First-principles data

melt-quenched amorphous InGaZnO4 (quench rate 270 K/ps), O atom (bonded to 2 In and 1 Ga; 2.49 Å from the defect) at interstitial H (charge -1; as a hydroxyl; nearest metals Zn at 2.1 Å, Ga at 2.3 Å, Ga at 2.5 Å, In at 2.9 Å and In at 3.2 Å); DFT-r2SCAN (remark: not checked against measurements; a learned potential made the glass; metals trap two of the electrons, and in HSE06 such forms are almost never as stable as charge +1; includes a lasting rearrangement of the glass; without the cell's charged background, about 0.2 eV higher per unit of positive charge; with the core hole its sign may differ); initial-state chemical shift of the O 1s binding energy from its mean in the defect-free film -0.18 eV; initial-state ΔBE(O 1s) vs. the same atom without the defect -0.49 eV